First-principles data

When a Ga atom (bonded to 4 O; 3.97 Å from the defect) at an O vacancy holding one H (charge +1; as H on metal; the missing O was bonded to 1 Ga and 3 Zn; nearest metals Ga at 1.8 Å, Zn at 2.0 Å, Zn at 2.5 Å, Zn at 2.7 Å and Ga at 3.2 Å) in a-GaZnO (Ga:Zn = 1:5) is calculated with LAK on r²SCAN geometries (remark: such values missed their lab check; a learned potential made the glass), the quadrupole coupling C_Q of ⁷¹Ga is -15.5 MHz. We ran hybrid DFT (HSE06) on the Li–P complex (Li_Ga–P_N) in hexagonal GaN (charge +1, spin 1/2, about C1 symmetry, nucleus: Ga with 4 N at 1.92 to 2.00 Å, 3.03 Å from the atom with the most spin) (remark: this charge is never the stable one; the isotropic part lacks core polarization) and found that its principal ⁶⁹Ga hyperfine value (smallest in size) is 9.80 MHz, its principal ⁶⁹Ga hyperfine value (middle in size) is 10.1 MHz and its principal ⁶⁹Ga hyperfine value (largest in size) is 13.7 MHz. When an N dangling bond (backed by two Si) with added F near the interface of Si3N4 on the polar faces of GaN (a-Si3N4/GaN(0001) Ga-face, interface 1, 5.4 Å into the a-Si3N4) is calculated with hybrid DFT (HSE06) (remark: one site in one model; shallow levels aren't counted; a lower structure may be missing; the passivant doesn't stay bonded at the defect; the defect moves or rebonds away from this site; a nearby site is lower; a lower state of another sort isn't counted), the stable charge with the Fermi level at the VBM of GaN is 0.00 e and the stable charge with the Fermi level at the CBM of GaN is -2 e. We ran DFT (r2SCAN) on La diffusion by exchange with a vacancy in WC (tungsten carbide) in No. 187 (on the W sublattice, in a pair with one W vacancy) (remark: not checked against measurements; may not be converged with the cell's size) and found that its solute-vacancy binding energy (positive if they attract) is 2.64 eV. We ran DFT (PBEsol) on the band of the O-H stretch of OH bonded to Ru and Si (one mode per cell) at the reacting site before the step O-Ru(C5H5)* + H2O + H2O → O-Ru(OH)* + CpH + H2O (earlier: RuCp2 binds at O-H and loses Cp as CpH) on (101) surface of α-cristobalite SiO2 with 4.9 Q³ silanols/nm² (supercell cross-section 1.6 nm²) and found that its mean length of the stretching bonds is 0.973 Å. When a Ga atom (bonded to 4 O; 2.61 Å from the defect) at interstitial H (charge -1; as a hydroxyl; nearest metals Ga at 2.4 Å, Ga at 2.6 Å, In at 2.7 Å, Ga at 2.9 Å and In at 2.9 Å) in a-InGaO (In:Ga = 1:2) is calculated with LAK on r²SCAN geometries (remark: such values missed their lab check; a learned potential made the glass; metals trap two of the electrons, and in HSE06 such forms are almost never as stable as charge +1; includes a lasting rearrangement of the glass), the quadrupole coupling C_Q of ⁷¹Ga is 20.7 MHz. We ran DFT (r2SCAN) on the 12 Zn atoms in amorphous multicomponent oxide with In, Ga and Zn cations in a mole ratio of 4:1:1 (melt-quench model no. 7, without defects) (remark: such values missed their lab check; a learned potential made the glass) and found that its mean size of the quadrupole coupling C_Q of ⁶⁷Zn (over all) is 21.9 MHz, its mean size of the quadrupole coupling C_Q of ⁶⁷Zn (over the 8 bonded to 4 O) is 21.4 MHz and its mean size of the quadrupole coupling C_Q of ⁶⁷Zn (over the 3 bonded to 5 O) is 15.2 MHz. We ran DFT (r2SCAN) on a Si dangling bond (backed by one Ge, one O and one Si) with P in place of the Si near the interface of HfO2/SiO2 on Si0.5Ge0.5(001) strained to Si (0.4 Å deep in Si0.5Ge0.5 from interface 4, the bottom (001) face of Si0.5Ge0.5 in contact with SiO2) (remark: one site in one model; not checked against measurements) and found that its passivation reaction energy (negative if exothermic) exchanging atoms with black P and Si (Fermi level at mid-gap of Si0.5Ge0.5) is -0.30 eV. We ran RPBE ΔSCF on r²SCAN+rVV10 geometries on a C atom (in C5H4; bonded to 2 C, and to 2 Ir of the surface) of the adsorbed product of the step C5H5* → C5H4* + H* (earlier: Cp is adsorbed alone) on bare Ir(111) (coverage 0.98 per nm²) (remark: its lab check passed, but had no case like this; the product may have lower forms) and found that its core-level C 1s binding energy (from the Fermi level, calibrated to one measured line) is 284.12 eV. When a single Nb adatom at a close-packed step of fcc Co(100) is calculated with r²SCAN+rVV10 (remark: this method missed its lab check on metal adatoms; the adatom is metastable, as it's lower once it enters or rearranges the surface), the adsorption energy at the step's foot, from the free atom (negative if bound) is -5.825 eV. When Ge on Si's site next to O on C's site in 4H-SiC in P63mc (in its lowest form at each charge) is calculated with hybrid DFT (HSE06) (remark: not checked against measurements), the lowest principal value of the elastic dipole (positive if it expands the crystal) (charge +1, Fermi level at the valence band top) is -1.5 eV, the middle principal value of the elastic dipole (positive if it expands the crystal) (charge +1, Fermi level at the valence band top) is 3.1 eV and the highest principal value of the elastic dipole (positive if it expands the crystal) (charge +1, Fermi level at the valence band top) is 14.2 eV. When one impact of a neutral 25 eV Ar atom on hydroxylated α-Al2O3(0001) with 15.3 bridging OH per nm² (normal impact, aimed 0.1 Å from the top Al atom, perpendicular distances of the path 1.63 Å to H 0.8 Å above the top and 1.67 Å to H 0.8 Å above the top, slab temperature 0 K, at the largest force on the projectile) is calculated with DFT (r2SCAN) (remark: not checked against measurements; one trajectory, not a mean), the potential energy (relative to the slab at rest and the projectile far away) is 14.31 eV.